Task: estimate the ωB97M-V/C-PCM//B3LYP-D4 result for the aqueous cleavage of the Si-Si bond of SiH2(OH)-SiF3 (a cluster model of silicon) by HF2⁻ (3 further explicit waters, etchant at 1 mol/L, associative path) (remark: this method missed its lab check).
Answer: ΔG‡(25 °C, largest rise from reactants or any earlier minimum) 20.5 kJ mol⁻¹ and decadic logarithm of the Eyring–Polanyi rate per bond in s⁻¹ at 25 °C with etchant at 1 mol dm⁻³ 9.2

Task: estimate the LC-ωPBE-D3(BJ)/SMD//B3LYP-D4 result for HOCl oxidation of the Si–H bond of the Si model cluster SiH(SiH₃)₂–H in water (3 further explicit waters, etchant at 1 mol/L, one-step oxidation) (remark: this method missed its lab check; B3LYP-D4 and ωB97M-V disagree, so the saddle may be misplaced).
Answer: ΔG‡(25 °C, largest rise from reactants or any earlier minimum) 173.2 kJ mol⁻¹ and decadic logarithm of the Eyring–Polanyi rate per bond in s⁻¹ at 25 °C with etchant at 1 mol dm⁻³ -17.6

Q: What does LC-ωPBE-D3(BJ)/SMD//B3LYP-D4 give for aqueous-phase Si–N bond breaking by HF in silicon nitride modeled by the Si(NH₂)₂F-NHSiH₃ cluster (3 further explicit waters, etchant at 1 mol/L, an alternative to the lowest path found, associative path) (remark: this method missed its lab check; ωB97M-V's Si-N barriers are far below those from measured etch rates)?
A: The ΔG‡(25 °C, largest rise from reactants or any earlier minimum) is 76.3 kJ mol⁻¹.

Task: estimate the ωB97M-V/C-PCM//B3LYP-D4 result for the aqueous cleavage of the Sb-O bond of Sb(OH)2-OSb(OH)2 (a cluster model of the native oxide of a III-V compound of Sb) by acid hydrolysis with H3O⁺ (3 further explicit waters, etchant at 1 mol/L, associative path) (remark: this method missed its lab check; probably too high, as the hydronium must stay beside the bond).
Answer: ΔG‡(25 °C, largest rise from reactants or any earlier minimum) 33.5 kJ mol⁻¹ and decadic logarithm of the Eyring–Polanyi rate per bond in s⁻¹ at 25 °C with etchant at 1 mol dm⁻³ 6.9

Q: What does r2SCAN-D4/SMD//B3LYP-D4 give for the aqueous cleavage of the Si-O bond of SiF3-OB(OH)3⁻ (a cluster model of borosilicate glass) by F⁻ (3 further explicit waters, etchant at 1 mol/L, an alternative to the lowest path found, associative path) (remark: this method missed its lab check; continuum solvation is poor at so high a charge)?
A: The ΔG‡(25 °C, largest rise from reactants or any earlier minimum) is 35.4 kJ mol⁻¹.

Task: estimate the r2SCAN-D4/SMD//B3LYP-D4 result for the aqueous cleavage of the Si-O bond of SiF3-OSO2OH (a cluster model of SiO2 in sulfuric acid) by water (3 further explicit waters, in pure water, associative path) (remark: this method missed its lab check).
Answer: ΔG‡(25 °C, largest rise from reactants or any earlier minimum) 15.3 kJ mol⁻¹ and per-bond log10 TST rate (rate in s⁻¹) in water alone at T = 25 °C 10.1

Task: estimate the LC-ωPBE-D3(BJ)/SMD//B3LYP-D4 result for hydrolytic cleavage of the silicon–nitrogen bond of the SiCN model compound Si(NH₂)₃-N(CH₃)SiH₃ by H₃O⁺ in aqueous acid (3 further explicit waters, etchant at 1 mol/L, a second alternative to the lowest path found, associative path) (remark: this method missed its lab check; ωB97M-V's Si-N barriers are far below those from measured etch rates).
Answer: ΔG‡(25 °C, largest rise from reactants or any earlier minimum) 64.2 kJ mol⁻¹

Task: estimate the r2SCAN-D4/SMD//B3LYP-D4 result for the cleavage of the Si–O bond by aqueous HF₂⁻ in the Si(OH)₃-OSiH₃ cluster model of SiO₂ (no further explicit waters, etchant at 1 mol/L, associative path) (remark: this method missed its lab check; with so few waters the separated reactants lie too high, so the etchant seems too reactive).
Answer: ΔG‡(25 °C, largest rise from reactants or any earlier minimum) 37.3 kJ mol⁻¹ and decadic logarithm of the Eyring–Polanyi rate per bond in s⁻¹ at 25 °C with etchant at 1 mol dm⁻³ 6.3

Q: What does PBE0-D3(BJ)/SMD//B3LYP-D4 give for the aqueous cleavage of the Si-O bond of Si(OH)2-O in the ring Si(OH)2O(Si(OH)2O)3 (a cluster model of SiO2) by H3PO4 (3 further explicit waters, etchant at 1 mol/L, an alternative to the lowest path found, associative path) (remark: this method missed its lab check)?
A: The ΔG‡(25 °C, largest rise from reactants or any earlier minimum) is 77.5 kJ mol⁻¹.

Q: What does r2SCAN-D4/SMD//B3LYP-D4 give for the cleavage of the Y–O bond by aqueous HF₂⁻ in the Y(OH)F(H₂O)-OY(OH)₂(H₂O) cluster model of Y₂O₃ (3 further explicit waters, etchant at 1 mol/L, a path on which the metal first binds the new group) (remark: this method missed its lab check; rough, as its top isn't a saddle; the metal has fewer neighbors than in many solids, so may react far more easily than its film; the metal may hold too few waters; ωB97M-V's barriers on metals are below measured ones; forms with a further bridge, which can be much lower, were left out)?
A: The ΔG‡(25 °C, largest rise from reactants or any earlier minimum) is 36.1 kJ mol⁻¹ and the decadic logarithm of the Eyring–Polanyi rate per bond in s⁻¹ at 25 °C with etchant at 1 mol dm⁻³ is 6.5.

Task: estimate the DLPNO-CCSD(T)/CBS//B3LYP-D4 plus ωB97M-V/SMD solvation result for the aqueous cleavage of the Si-N bond of Si(OH)3-NH2 (a cluster model of silicon nitride) by water (no further explicit waters, etchant at 1 mol/L, associative path) (remark: this method missed its lab check; ωB97M-V's Si-N barriers are far below those from measured etch rates).
Answer: ΔG‡(25 °C, largest rise from reactants or any earlier minimum) 98.0 kJ mol⁻¹ and per-bond log10 TST rate (rate in s⁻¹) in water alone at T = 25 °C -4.4

Q: What does ωB97M-V/SMD//B3LYP-D4 give for the aqueous cleavage of the B-O bond of [B(OH)3-OSiH3]⁻ (a cluster model of borosilicate glass) by HF2⁻ (3 further explicit waters, etchant at 1 mol/L, dissociative path) (remark: this method missed its lab check; continuum solvation is poor at so high a charge)?
A: The ΔG‡(25 °C, largest rise from reactants or any earlier minimum) is 41.9 kJ mol⁻¹, the decadic logarithm of the Eyring–Polanyi rate per bond in s⁻¹ at 25 °C with etchant at 1 mol dm⁻³ is 5.5 and the dilute-limit log k at 25 °C (k = second-order Eyring rate constant per bond in M⁻¹ s⁻¹) is 5.5.

Task: estimate the ωB97M-V/SMD//B3LYP-D4 result for the aqueous cleavage of the Si-O bond of SiH2(OH)-OSiH3 (a cluster model of hydrogen silsesquioxane) by water (helped by H3PO4) (3 further explicit waters, etchant at 1 mol/L, associative path) (remark: this method missed its lab check).
Answer: ΔG‡(25 °C, largest rise from reactants or any earlier minimum) 78.8 kJ mol⁻¹, decadic logarithm of the Eyring–Polanyi rate per bond in s⁻¹ at 25 °C with etchant at 1 mol dm⁻³ -1.0 and dilute-limit log k at 25 °C (k = second-order Eyring rate constant per bond in M⁻¹ s⁻¹) -1.0

Q: What does r2SCAN-D4/SMD//B3LYP-D4 give for the attack of aqueous HO₂⁻ on the Si model cluster Si(OH)₃-SiH₃ that splits the Si–Si bond while preserving the anion's O–O linkage (3 further explicit waters, etchant at 1 mol/L, associative path) (remark: this method missed its lab check)?
A: The ΔG‡(25 °C, largest rise from reactants or any earlier minimum) is 53.7 kJ mol⁻¹ and the decadic logarithm of the Eyring–Polanyi rate per bond in s⁻¹ at 25 °C with etchant at 1 mol dm⁻³ is 3.4.

Q: What does PBE0-D3(BJ)/SMD//B3LYP-D4 give for F⁻-induced Si–Si bond scission in the silicon model cluster Si(OH)₃–SiH₃ in water (4 further explicit waters, etchant at 1 mol/L, associative path) (remark: this method missed its lab check)?
A: The ΔG‡(25 °C, largest rise from reactants or any earlier minimum) is 45.7 kJ mol⁻¹ and the decadic logarithm of the Eyring–Polanyi rate per bond in s⁻¹ at 25 °C with etchant at 1 mol dm⁻³ is 4.8.

Task: estimate the r2SCAN-D4/SMD//B3LYP-D4 result for the aqueous cleavage of the Ge-Si bond of GeH-Si at a corner of a ten-atom cage cut from silicon and capped with H, as on a (111) face, with Si elsewhere (a cluster model of SiGe) by water (3 further explicit waters, in pure water, an alternative to the lowest path found, direct path with no adduct) (remark: this method missed its lab check; ωB97M-V's barriers for Ge and SiGe are far above those from measured etch rates).
Answer: ΔG‡(25 °C, largest rise from reactants or any earlier minimum) 195.2 kJ mol⁻¹

Task: estimate the ωB97M-V/C-PCM//B3LYP-D4 result for the wet-etch step in which aqueous H₂O₂ breaks the Zr-O bond of the ZrO₂ cluster model ZrF₃-OZr(OH)₃ while keeping its own O-O bond (3 further explicit waters, etchant at 1 mol/L, a path on which the metal first binds the new group) (remark: this method missed its lab check; the metal has fewer neighbors than in many solids, so may react far more easily than its film; the metal may hold too few waters; ωB97M-V's barriers on metals are below measured ones; forms with a further bridge, which can be much lower, were left out).
Answer: ΔG‡(25 °C, largest rise from reactants or any earlier minimum) 57.7 kJ mol⁻¹ and decadic logarithm of the Eyring–Polanyi rate per bond in s⁻¹ at 25 °C with etchant at 1 mol dm⁻³ 2.7

Task: estimate the r2SCAN-D4/SMD//B3LYP-D4 result for the cleavage of the Si–H bond in the silicon cluster model Si(SiH₃)(OH)₂–H by HF in aqueous solution (3 further explicit waters, etchant at 1 mol/L, an alternative to the lowest path found, associative path) (remark: this method missed its lab check).
Answer: ΔG‡(25 °C, largest rise from reactants or any earlier minimum) 46.4 kJ mol⁻¹

Q: What does ωB97M-V/C-PCM//B3LYP-D4 give for the aqueous cleavage of the Y-O bond of Y(OH)F(H2O)-OY(OH)2(H2O) (a cluster model of Y2O3) by HCl (3 further explicit waters, etchant at 1 mol/L, its parts already together, an alternative to the lowest path found, a path on which the metal first binds the new group) (remark: this method missed its lab check; the metal has fewer neighbors than in many solids, so may react far more easily than its film; the metal may hold too few waters; ωB97M-V's barriers on metals are below measured ones; forms with a further bridge, which can be much lower, were left out)?
A: The ΔG‡(25 °C, largest rise from reactants or any earlier minimum) is 77.6 kJ mol⁻¹.

Task: estimate the ωB97M-V/C-PCM//B3LYP-D4 result for the aqueous cleavage of the Ge-O bond of Ge(OH)3-OSiH3 (a cluster model of SiGe's oxide) by NH2OH (by its O) (3 further explicit waters, etchant at 1 mol/L, associative path) (remark: this method missed its lab check).
Answer: ΔG‡(25 °C, largest rise from reactants or any earlier minimum) 67.2 kJ mol⁻¹ and decadic logarithm of the Eyring–Polanyi rate per bond in s⁻¹ at 25 °C with etchant at 1 mol dm⁻³ 1.0

Task: estimate the PBE0-D3(BJ)/SMD//B3LYP-D4 result for the aqueous cleavage of the Ge-O bond of GeF3-OSiH3 (a cluster model of SiGe's oxide) by F⁻ (3 further explicit waters, etchant at 1 mol/L, an alternative to the lowest path found, associative path) (remark: this method missed its lab check; rough, as a constrained structure stands in for a saddle).
Answer: ΔG‡(25 °C, largest rise from reactants or any earlier minimum) 41.0 kJ mol⁻¹

Task: estimate the PBE0-D3(BJ)/SMD//B3LYP-D4 result for the aqueous cleavage of the Ti-O bond of Ti(OH)3-OTi(OH)3 (a cluster model of TiO2) by HF (3 further explicit waters, etchant at 1 mol/L, a path on which the metal first binds the new group) (remark: this method missed its lab check; the metal has fewer neighbors than in many solids, so may react far more easily than its film; the metal may hold too few waters; ωB97M-V's barriers on metals are below measured ones; forms with a further bridge, which can be much lower, were left out).
Answer: ΔG‡(25 °C, largest rise from reactants or any earlier minimum) 42.7 kJ mol⁻¹ and decadic logarithm of the Eyring–Polanyi rate per bond in s⁻¹ at 25 °C with etchant at 1 mol dm⁻³ 5.3

Task: estimate the ωB97M-V/SMD//B3LYP-D4 result for the reaction in water in which HO₂⁻ oxidizes the Ge-H bond of GeH(SiH₃)(OH)-H (a molecular model of SiGe) (3 further explicit waters, etchant at 1 mol/L, multistep oxidation) (remark: this method missed its lab check; probably too high, as this functional overestimates saddles with a long O-O bond; ωB97M-V's barriers for Ge and SiGe are far above those from measured etch rates).
Answer: ΔG‡(25 °C, largest rise from reactants or any earlier minimum) 113.7 kJ mol⁻¹, decadic logarithm of the Eyring–Polanyi rate per bond in s⁻¹ at 25 °C with etchant at 1 mol dm⁻³ -7.1 and dilute-limit log k at 25 °C (k = second-order Eyring rate constant per bond in M⁻¹ s⁻¹) -7.1

Q: What does r2SCAN-D4/SMD//B3LYP-D4 give for the aqueous cleavage of the Si-O bond of Si(OH)2-O in the ring Si(OH)2O(Si(OH)2O)3 (a cluster model of SiO2) by water (helped by H3PO4) (3 further explicit waters, etchant at 1 mol/L, an alternative to the lowest path found, associative path) (remark: this method missed its lab check)?
A: The ΔG‡(25 °C, largest rise from reactants or any earlier minimum) is 89.0 kJ mol⁻¹.

Q: What does LC-ωPBE-D3(BJ)/SMD//B3LYP-D4 give for the reaction in which HOCl in water oxidizes the germanium–silicon bond of the SiGe model cluster Ge(SiH₃)(OH)₂-SiH₃ (3 further explicit waters, etchant at 1 mol/L, multistep oxidation) (remark: this method missed its lab check; ωB97M-V's barriers for Ge and SiGe are far above those from measured etch rates)?
A: The ΔG‡(25 °C, largest rise from reactants or any earlier minimum) is 82.7 kJ mol⁻¹ and the decadic logarithm of the Eyring–Polanyi rate per bond in s⁻¹ at 25 °C with etchant at 1 mol dm⁻³ is -1.7.

Task: estimate the ωB97M-V/C-PCM//B3LYP-D4 result for Si-N bond breaking by H2O in the water-solvated Si(OH)₃-NHSi(CH₃)₃ cluster model of SiCN (3 further explicit waters, in pure water, associative path) (remark: this method missed its lab check; ωB97M-V's Si-N barriers are far below those from measured etch rates).
Answer: ΔG‡(25 °C, largest rise from reactants or any earlier minimum) 81.0 kJ mol⁻¹ and per-bond log10 TST rate (rate in s⁻¹) in water alone at T = 25 °C -1.4

Q: What does PBE0-D3(BJ)/SMD//B3LYP-D4 give for the splitting of the SiH₂-Si bond by OH⁻ at a (100)-type edge atom of a water-solvated ten-atom silicon cage with dangling bonds saturated by hydrogen (3 further explicit waters, etchant at 1 mol/L, an alternative to the lowest path found, direct path with no adduct) (remark: this method missed its lab check)?
A: The ΔG‡(25 °C, largest rise from reactants or any earlier minimum) is 66.4 kJ mol⁻¹.

Task: estimate the PBE0-D3(BJ)/SMD//B3LYP-D4 result for the aqueous cleavage of the Si-N bond of SiH-NH at a corner of the cage Si4(NH)6, whose other corners bear H (a cluster model of silicon nitride) by OH⁻ (3 further explicit waters, etchant at 1 mol/L, associative path) (remark: this method missed its lab check; ωB97M-V's Si-N barriers are far below those from measured etch rates).
Answer: ΔG‡(25 °C, largest rise from reactants or any earlier minimum) 46.8 kJ mol⁻¹ and decadic logarithm of the Eyring–Polanyi rate per bond in s⁻¹ at 25 °C with etchant at 1 mol dm⁻³ 4.6

Q: What does PBE0-D3(BJ)/SMD//B3LYP-D4 give for the cleavage of the Si–H bond in the silicon cluster model Si(SiH₃)₂(OH)–H by HF in aqueous solution (3 further explicit waters, etchant at 1 mol/L, associative path) (remark: this method missed its lab check)?
A: The ΔG‡(25 °C, largest rise from reactants or any earlier minimum) is 62.6 kJ mol⁻¹ and the decadic logarithm of the Eyring–Polanyi rate per bond in s⁻¹ at 25 °C with etchant at 1 mol dm⁻³ is 1.8.

Task: estimate the r2SCAN-D4/SMD//B3LYP-D4 result for In-P bond breaking by H2O in the water-solvated In(OH)₂(H₂O)-PH₂ cluster model of InP (1 further explicit water, in pure water, hydrolysis) (remark: this method missed its lab check; the metal has fewer neighbors than in many solids, so may react far more easily than its film; the metal may hold too few waters; ωB97M-V's barriers on metals are below measured ones).
Answer: ΔG‡(25 °C, largest rise from reactants or any earlier minimum) 79.2 kJ mol⁻¹ and per-bond log10 TST rate (rate in s⁻¹) in water alone at T = 25 °C -1.1

Task: estimate the ωB97M-V/C-PCM//B3LYP-D4 result for H₃O⁺-assisted Si–O bond cleavage by H₃PO₄ in the low-k organosilicate cluster model Si(OSiH₃)₂(CH₃)-OSiH₃ in aqueous solution (3 further explicit waters, etchant at 1 mol/L, its parts already together, direct path with no adduct) (remark: this method missed its lab check).
Answer: ΔG‡(25 °C, largest rise from reactants or any earlier minimum) 78.0 kJ mol⁻¹ and log10 of the pseudo-first-order Eyring rate constant per bond in s⁻¹ at 25 °C and 1 mol/L preassociated etchant -0.9

Q: What does r2SCAN-D4/SMD//B3LYP-D4 give for Si-H bond cleavage in SiH₂(GeH₃)-H (SiGe cluster model) by aqueous HF₂⁻ (3 further explicit waters, etchant at 1 mol/L, associative path) (remark: this method missed its lab check)?
A: The ΔG‡(25 °C, largest rise from reactants or any earlier minimum) is 62.5 kJ mol⁻¹ and the decadic logarithm of the Eyring–Polanyi rate per bond in s⁻¹ at 25 °C with etchant at 1 mol dm⁻³ is 1.8.